DFT results

Calculations on SrN2Br2 [No. 12] with r2SCAN+rVV10 yield a formation energy of -1.42 eV/atom.

Calculations on La3Cu2Ga9 [No. 71] with r²SCAN yield a formation energy of -0.55 eV/atom.

With r2SCAN+U, we obtain for CaScMo2O8 [No. 82] a formation energy of -2.68 eV/atom.

Calculations on Pr5C2Cl9 [No. 2] with r²SCAN yield a formation energy of -2.17 eV/atom.

Calculations on CaPbMgCl6 [P-31c] with r2SCAN+rVV10 yield a formation energy of -2.13 eV/atom.

Calculations on Sc3ZnGa2 [No. 123] with r²SCAN yield a formation energy of -0.58 eV/atom.

Calculations on C14H10Cl2O2 [P-1] with r2SCAN+rVV10 yield a formation energy of -0.17 eV/atom.

Calculations on Sn3AsSe2 [No. 139] with r2SCAN+rVV10 yield a formation energy of -0.30 eV/atom.

Calculations on Cu5SnP [P4/mmm] with r²SCAN yield a formation energy of -0.01 eV/atom.

With r²SCAN, we obtain for Ni3Co3Te8 [No. 166] a formation energy of -0.20 eV/atom.

With r2SCAN+rVV10, we obtain for Rb4OIBr [No. 63] a formation energy of -1.55 eV/atom.

With r²SCAN, we obtain for Sr3Zn3Ga [No. 12] a formation energy of -0.29 eV/atom.